Computed values

Crystal, Space group, Case, Theory, Remark, Result
Ag8Ge, C2/m, -, r2SCAN, doubtful, density of states within about 0.4 eV of the Fermi level 0.248 states/eV per atom
hexagonal CdSe, -, "Zn_Cd center, 6.25% Zn doping", HSE06, -, lattice constant a 4.327 Å; lattice constant c 7.058 Å; mean distance from the doped site to its 4 nearest neighbours 2.498 Å; change in volume per atom -1.393 %
YCuBi2, P4/nmm, "(100) face, 6.7 Å slab", PBEsol, -, density of states within about 0.2 eV of the Fermi level 0.464 states/eV per atom
In3Ga2P2As3, Cm, -, r2SCAN, -, hole mass (harmonic mean over directions) 0.114 m_e
HfGeO4, I4_1/a, "La_Hf center, sublattice concentration 1/4", MS1, -, net spin moment of the cell 1 μB; largest spin moment on one atom 0.247 μB
GeSi3, I-42d, "(110) surface, 11.6 Å film, hydrogen-capped", HSEsol+SOC, -, calculated smallest direct gap 1.507 eV
Cd5ZnS5Se, Cm, "As_S center (site 1 of 5), 6.67% As doping", DD-PBE0, -, net spin moment of the cell 1 μB; largest spin moment on one atom 0.257 μB
Ir3Ni4, I4/mmm, "neutral Ni_Ir center (next to 4 Ir and 8 Ni), 35-site supercell", PBEsol, -, mean outward shift of the defect site's first shell of neighbours -0.025 Å; largest shift of a host atom 0.030 Å
ScAlTa2O8, P2/m, "neutral O vacancy (next to 1 Al and 2 Ta), 24-atom cell", HSE06, -, calculated widest gap near the Fermi level 2.605 eV; calculated gap between filled and empty levels 0.678 eV
AgGaOS, P2_1/c, "(001) face, 8.7 Å slab", LDA, -, ionization potential 6.39 eV
Au2AgZn, P4/mmm, -, PBEsol, -, lowest optical phonon at the zone centre (negative if imaginary) 66.76 cm⁻¹
La2Ti2SiO9, C2/m, -, r2SCANh, -, calculated widest gap near the Fermi level 3.959 eV; calculated gap between filled and empty levels 3.959 eV